## Al1 Pd2 Zn3 (space group C2/c)
DFT-r2SCAN results
mean atoms-in-molecules (AIM) charge on Pd: -1.02 e
mean atoms-in-molecules (AIM) charge on Zn: 0.16 e
mean atoms-in-molecules (AIM) charge on Al: 1.55 e

## Bi4 Fe3 Mn1 O12 (space group P1)
r2SCAN+U results
atomic volume: 12.6 A^3/atom

## Cl6 Pa1 Sr1 (space group C2/m)
r2SCAN+rVV10 results
atomic volume: 31.5 A^3/atom

## Pa1 Pt2 Ru1 (space group P4/mmm)
DFT-r2SCAN results
DOS at EF with SOC: 0.83 per eV per atom